{"formula": "HgSbAs", "sg": "R3m", "xc": "r²SCAN+D4", "D_calc [g cm⁻³]": 7.35, "E_hull (compound itself excluded from the hull) [meV per atom]": 62, "D(EF) [per eV per atom]": 0.10}
{"formula": "TaS₂(0001) slab", "sg": "P6₃/mmc, No. 194", "xc": "DFT-r2SCAN", "surface formation energy [J/m²]": 0.04}
{"formula": "rock-salt BaS", "sg": "Fm-3m", "xc": "r²SCAN+rVV10", "magnetic moment [μB per atom]": 0.00}
{"formula": "BaTiSb2", "sg": "I-42d", "case": "(110) surface", "xc": "the study of adsorption in HSE06+D4 (starting from r²SCAN's structures)", "remark": "at this coverage", "E_ads(H) from HSE06+D4 [eV]": -0.57}
{"formula": "C38-type MnAlGe(1 1 0) slab", "xc": "DFT-r2SCAN", "E_vac − EF [eV]": 4.10}
{"formula": "MgHgGe2P4", "sg": "I-4", "xc": "r²SCAN+rVV10", "calculated smallest valence-to-conduction band separation at the same k-point [eV]": 1.39}
{"formula": "Pt₂AlGe", "sg": "Pmc2₁, No. 26", "xc": "DFT-r2SCAN", "D_calc [g cm⁻³]": 12.75, "E_hull (compound itself excluded from the hull) [meV per atom]": 17, "cohesive energy Ec [eV per atom]": 5.48, "D(EF) [per eV per atom]": 0.21}
{"formula": "SrFe₂Ge₂", "sg": "C2/m, No. 12", "xc": "DFT-r2SCAN", "maximum on-site magnetic moment [μ_B]": 2.77, "spontaneous magnetization [T]": 0.00, "absolute spin polarisation at the Fermi level [%]": 0.00, "E(lowest non-FM order) − E(FM) [meV per magnetic atom]": -56}
{"formula": "YAuS₂(01-15) slab", "sg": "R-3m, No. 166", "xc": "r²SCAN+rVV10", "surface formation energy [J/m²]": 0.62}
{"formula": "K₂Hf₄Ta₂N₉", "sg": "C2/m, No. 12", "xc": "r²SCAN+rVV10", "calculated band-gap energy [eV]": 0.00}
{"formula": "GaTi3O8", "sg": "P-1", "xc": "r²SCAN+U", "D_calc [g cm⁻³]": 4.11, "E_hull (compound itself excluded from the hull) [meV per atom]": 123}
{"formula": "Li₇TlAg₃₂F₄₀", "sg": "P4, No. 75", "xc": "DFT-r2SCAN", "ΔEf [eV per atom]": -1.51}